{"formula": "monoclinic ordered Sn₀.₅Ge₀.₅", "sg": "P2₁/m, #11", "case": "neutral Sn self-interstitial, 24-atom cell, Sn-rich growth conditions", "xc": "DFT-r2SCAN", "remark": "doubtful: it includes the strain energy of another functional's geometry", "formation enthalpy [eV]": 2.81}